Computed values

At the r2SCAN+rVV10 with HSE06 band edges level, the 2D heterostructure Mg(OH)2/Mo0.75W0.25Se2 shows an electron barrier from the lower sheet into the upper of 2.81 eV.
At the dielectric-dependent PBE0 level, a-Sc0.8Zn0.2O1.4 on top of 4H-SiC (remark: a learned potential made the glass) shows a calculated insulator gap of 5.46 eV.
At the r2SCAN+rVV10 level, an Al(111)/SrMoO4(112) stack, fit 3 (remark: this method failed a lab check: work of separation) shows a work of separation of 0.661 J/m².
According to r2SCAN+rVV10, an Ir(100)/CdP2(100) stack (remark: this method failed a lab check: work of separation) has a work of separation of 2.73 J/m².